DFT results

When substitutional F on the Te site in Ag$_{2}$HgGeTe$_{2}$S$_{2}$ (space group C2, no. 5) (in the growth limit that most favours this defect) is calculated with r2SCAN+rVV10 with HSE06 band edges, the formation energy E$_{f}$ of the defect with charge +1 for a Fermi level at the top of the valence band is 0.30 eV, the formation energy E$_{f}$ of the defect with charge 0 for a Fermi level at the top of the valence band is 1.16 eV and the formation energy E$_{f}$ of the defect with charge -1 for a Fermi level at the top of the valence band is 2.35 eV.
When a Te monovacancy in cesium lithium mercury telluride CsLiHgTe$_{2}$ (space group I$\bar{4}$m2, no. 119) (in the growth limit that most favours this defect) is calculated with r2SCAN+rVV10 with HSE06 band edges, the formation energy E$_{f}$ of the defect with charge +2 for a Fermi level at the top of the valence band is -0.12 eV, the formation energy E$_{f}$ of the defect with charge 0 for a Fermi level at the top of the valence band is 0.99 eV, the formation energy E$_{f}$ of the defect with charge -1 for a Fermi level at the top of the valence band is 2.26 eV and the formation energy E$_{f}$ of the defect with charge -2 for a Fermi level at the top of the valence band is 3.54 eV.
When the N_S defect in Ag₂HgSnTe₂S₂ (space group C2, no. 5) (in the growth regime where the defect forms most readily) is calculated with r2SCAN+rVV10 with HSE06 band edges, the formation energy E$_{f}$ of the defect with charge 0 for a Fermi level at the top of the valence band is 3.58 eV and the formation energy E$_{f}$ of the defect with charge -1 for a Fermi level at the top of the valence band is 3.70 eV.
We ran r2SCAN with HSE06 band edges on antisite Bi on the Ca sublattice in Ca$_{2}$BiO$_{2}$(AsO$_{4}$) (space group Cmc2$_{1}$, no. 36) (in the growth limit that most favours this defect) (remark: further charges may be stable) and found that its formation energy E$_{f}$ of the defect with charge +1 for a Fermi level at the top of the valence band is -1.98 eV, its formation energy E$_{f}$ of the defect with charge 0 for a Fermi level at the top of the valence band is 1.51 eV and its formation energy E$_{f}$ of the defect with charge -1 for a Fermi level at the top of the valence band is 4.30 eV.
We ran r2SCAN+rVV10 with HSE06 band edges on K vacancy in K6Na3GaSb4 (space group P63/mmc) (in the growth that favours it most) (remark: further charges may be stable) and found that its formation energy E$_{f}$ of the defect with charge 0 for a Fermi level at the top of the valence band is 0.69 eV and its formation energy E$_{f}$ of the defect with charge -1 for a Fermi level at the top of the valence band is 1.25 eV.
When Nd on K's site in KH (space group Fm-3m) (in equilibrium with the phases into which the crystal would decompose) is calculated with r2SCAN with HSE06 band edges, the formation energy E$_{f}$ of the defect with charge +2 for a Fermi level at the top of the valence band is -3.76 eV, the formation energy E$_{f}$ of the defect with charge +1 for a Fermi level at the top of the valence band is -1.34 eV, the formation energy E$_{f}$ of the defect with charge 0 for a Fermi level at the top of the valence band is 2.15 eV and the formation energy E$_{f}$ of the defect with charge -1 for a Fermi level at the top of the valence band is 6.53 eV.
We ran r2SCAN with HSE06 band edges on Cr on Mg's site in Li4Ca2MgSi2N6 (space group C2/m) (in the growth that favours it most) (remark: further charges may be stable) and found that its formation energy E$_{f}$ of the defect with charge +4 for a Fermi level at the top of the valence band is -1.54 eV, its formation energy E$_{f}$ of the defect with charge +3 for a Fermi level at the top of the valence band is -2.16 eV, its formation energy E$_{f}$ of the defect with charge +2 for a Fermi level at the top of the valence band is -1.63 eV, its formation energy E$_{f}$ of the defect with charge +1 for a Fermi level at the top of the valence band is -1.02 eV, its formation energy E$_{f}$ of the defect with charge 0 for a Fermi level at the top of the valence band is 0.45 eV and its formation energy E$_{f}$ of the defect with charge -1 for a Fermi level at the top of the valence band is 4.82 eV.
When a Be monovacancy in Be$_{2}$SnSiAs$_{4}$ (space group I$\bar{4}$, no. 82) (2c site at fractional coordinates (0, 0.5, 0.25), growth optimized for forming this defect) is calculated with r2SCAN with HSE06 band edges (remark: further charges may be stable), the formation energy E$_{f}$ of the defect with charge +2 for a Fermi level at the top of the valence band is 1.91 eV, the formation energy E$_{f}$ of the defect with charge +1 for a Fermi level at the top of the valence band is 2.03 eV, the formation energy E$_{f}$ of the defect with charge 0 for a Fermi level at the top of the valence band is 2.01 eV, the formation energy E$_{f}$ of the defect with charge -1 for a Fermi level at the top of the valence band is 2.43 eV and the formation energy E$_{f}$ of the defect with charge -2 for a Fermi level at the top of the valence band is 2.77 eV.